compound  symmetry  theory  remark  result
SrFeNiAs2  I-4m2  r²SCAN  metallic, and in good metals electrons carry most of the heat  carrier thermal conductivity LσT at room temperature calculated with PBEsol 9.5 W/(m K); B/G 2.10; longitudinal sound velocity 4.26 km/s; shear-wave speed cs 2.30 km/s; average acoustic velocity 2.57 km/s; Debye temp. 287 K; theoretical minimum κL 0.69 W/(m K)
Ba2Pd5Au5  Pmmm  r²SCAN  -  C44 36.5 GPa; C55 40.1 GPa; C66 46.4 GPa
Al1 Hf3 Sc2  Cmmm, orthorhombic  r²SCAN  -  bare conduction-electron plasma energy Ep 3.06 eV; minimum Drude plasma frequency over polarization directions 2.84 eV; position of the lowest plasmon resonance 14.81 eV; plasmonic figure of merit −ε′/ε″ at 633 nm 0.40; solar energy absorption of an opaque layer 39 %; T_lum (film thickness 10 nm) 27 %
In3 Ni2 Sr3  Cmcm, orthorhombic  r²SCAN  -  spectral width of the hyperbolic regime 0.00 eV; ⟨ε2^inter⟩ (800–2500 nm) 35
K2 O7 P2 Zn1  P4_2/mnm, tetragonal  r²SCAN shifted to the HSE06 gap  -  n∞ 1.55; high-frequency dielectric constant 2.41; index of refraction at 589 nm 1.56; birefringence in the long-wavelength limit 0.009; double refraction for 589 nm light 0.009; Abbe coefficient 79
Rb3La2YTe6  C2/m  r²SCAN+rVV10  -  n(Rb 4p) per atom summed over filled states 6.0; DOS-weighted average of E − E_VBM over occupied Rb 4p states -10.85 eV; n(La 5d) per atom summed over filled states 1.8; n(La 4f) per atom summed over filled states 0.2; DOS-weighted average of E − E_VBM over occupied La 4f states -0.76 eV; n(Y 4d) per atom summed over filled states 1.8
Br8 Cs1 H2 Tc1  P-1, triclinic  r²SCAN+rVV10  -  energy separation to the next valence band of the same spin 0.06 eV
Cr6 Mn2 V1  C2/m, monoclinic  r²SCAN  -  absolute value of the nuclear quadrupole coupling constant of manganese 8.08 MHz; highest zero-field quadrupole resonance frequency of the Mn nuclei 2.34 MHz
Ca1 Mg9 Zn3  C2/m, monoclinic  r²SCAN  -  reflectivity for light of wavelength 450 nm 81 %; reflectivity for light of wavelength 550 nm 81 %; reflectivity for light of wavelength 633 nm 81 %; reflectivity for light of wavelength 650 nm 81 %
O7 P2 Si1  P6_3/m, hexagonal  r²SCAN  -  B/G 1.27; longitudinal sound velocity 8.18 km/s; shear-wave speed cs 5.07 km/s; average acoustic velocity 5.59 km/s; Debye temp. 735 K; theoretical minimum κL 2.0 W/(m K)
Ge3 La1 N5  P2_12_12_1, orthorhombic  r²SCAN  -  mean atomic volume 13.5 Å³ per atom
Ag1 In1 Sn1 Zr1  Pmmm, orthorhombic  r²SCAN  -  average Bader charge of Zr 1.27 e; average Bader charge of Ag -0.55 e; average Bader charge of In -0.19 e; average Bader charge of Sn -0.54 e
Co3 Mg2 P1  P6_3/mmc, hexagonal  r²SCAN  -  ε2^inter(0.5 eV) 30; ε2^inter(0.75 eV) 39; ε2^inter(1 eV) 37; ε2^inter(1.25 eV) 29; ε2^inter(1.5 eV) 29; ε2^inter(2 eV) 20
Br8 Ge1 Rb6  R-3, rhombohedral  r²SCAN+rVV10  -  energy above the hull (EAH) 33 meV per atom; cohesive energy (E_coh) 3.08 eV atom⁻¹; density 3.69 g/cm³
In1 Pt2 Sr8  C2/m, monoclinic  r²SCAN  -  reflectivity for light of wavelength 450 nm 43 %; reflectivity for light of wavelength 550 nm 51 %; reflectivity for light of wavelength 633 nm 57 %; reflectivity for light of wavelength 650 nm 58 %
Ac2 Mn2 S5  C2/m, monoclinic  r²SCAN  -  conduction-band density-of-states effective mass 0.67 m_0; effective density of states at the conduction band edge at room temperature 1.4e+19 per cm³; E(next same-spin CB) − E(lowest CB) 0.82 eV; valence-band hole effective mass 1.7 m_0; mh* (DOS) 3.5 m_0; valence band effective density of states Nv at room temperature 1.6e+20 per cm³
O1 Zr2  P312, trigonal  r²SCAN  -  reflectivity for light of wavelength 450 nm 50 %; reflectivity for light of wavelength 550 nm 52 %; reflectivity for light of wavelength 633 nm 54 %; reflectivity for light of wavelength 650 nm 54 %
RuAsSe  P21/c  r²SCAN shifted to the HSE06 gap  -  n∞ 4.10; high-frequency dielectric constant 16.8; index of refraction at 589 nm 4.70; birefringence in the long-wavelength limit 0.128; double refraction for 589 nm light 0.703; direct absorption edge (α = 1 μm⁻¹) 1.65 eV
Rh12 Sc3 Ta1  P4/mmm, tetragonal  r²SCAN  -  mean atomic volume 14.7 Å³ per atom
Al4 Au2 Sr1  Pnma, orthorhombic  r²SCAN  -  E_f -0.56 eV atom⁻¹
Cs1 F6 Rb1 Te1  P3, trigonal  r²SCAN  -  C11 37.9 GPa; C12 23.4 GPa; C13 18.2 GPa; C33 35.4 GPa; C44 13.8 GPa; C14 -0.1 GPa
alpha-Mg2GeO4  -  r²SCAN  -  effective mass of holes in the a direction 1.6 m_0; m*h,b 2.5 m_0; hole effective mass along the c axis 5.5 m_0
RbMnPuCl6  P-31c  r²SCAN+U  -  DOS-weighted average of E − E_VBM over occupied Pu 5f states -0.55 eV; n(Cl 3p) per atom summed over filled states 5.5; DOS-weighted average of E − E_VBM over occupied Cl 3p states -2.78 eV
Fe1 P1 Ti2  P2_1/m, monoclinic  r²SCAN  -  dNN(Fe–P) 2.28 angstrom; dNN(Ti–Fe) 2.48 angstrom
C1 Mo2  R-3m, rhombohedral  r²SCAN  -  n(Mo 4d) per atom summed over filled states 5.1; centroid of the occupied Mo 4d PDOS (EF = 0) -3.13 eV; n(C 2p) per atom summed over filled states 3.1; centroid of the occupied C 2p PDOS (EF = 0) -5.43 eV
Ti2Ta6V  C2/m  r²SCAN  -  main component Vzz of the EFG tensor at Ti -0.66 ×10²¹ V/m²; ηQ(Ti) 0.53; absolute value of the nuclear quadrupole coupling constant of titanium 3.94 MHz; highest zero-field quadrupole resonance frequency of the Ti nuclei 0.819 MHz; main component Vzz of the EFG tensor at V -0.88 ×10²¹ V/m²; ηQ(V) 0.86
Ga14 Mg1 Zn1  Cmmm, orthorhombic  r²SCAN  -  plasma frequency ωp 8.99 eV; square root of the mean-square Fermi velocity 12.6 ×10⁵ m/s; figure of merit ρ0λ 8.23 ×10⁻¹⁶ Ω m²; lowest plasma frequency ωp 8.42 eV; largest principal plasma frequency 9.46 eV; electrical resistivity times electron mean free path (ρ·λ) for transport along the best axis 7.48 ×10⁻¹⁶ Ω m²
K2SiP2  Ibam  r²SCAN+rVV10  -  slope of Eg versus pressure 16.1 meV/GPa; calculated bandgap volume deformation potential αV -0.46 eV; calculated change in the smallest direct energy gap per unit volumetric strain 0.21 eV; inverse volume compressibility 28.4 GPa
Ag1 Au1 Pd2  Imma, orthorhombic  r²SCAN  -  Pd 4d projected DOS at the Fermi level (states/eV per Pd atom) 0.69; Ag 4d projected DOS at the Fermi level (states/eV per Ag atom) 0.037; Au 5d projected DOS at the Fermi level (states/eV per Au atom) 0.11
Cl2 Cs3 F5 Mn2  I4/mmm, tetragonal  r²SCAN+U  -  n(Cs 5p) per atom summed over filled states 6.0; DOS-weighted average of E − E_VBM over occupied Cs 5p states -6.03 eV; n(Mn 3d) per atom summed over filled states 5.1; DOS-weighted average of E − E_VBM over occupied Mn 3d states -1.85 eV; n(Cl 3p) per atom summed over filled states 5.7; DOS-weighted average of E − E_VBM over occupied Cl 3p states -1.44 eV
Au3 In2 Pd2  C2/m, monoclinic  r²SCAN  -  C11 183 GPa; C12 129 GPa; C13 112 GPa; C22 162 GPa; C23 114 GPa; C33 159 GPa
MgCu5Zn7  Imm2  r²SCAN  -  average Bader charge of Mg 1.61 e; average Bader charge of Cu -0.30 e; average Bader charge of Zn -0.01 e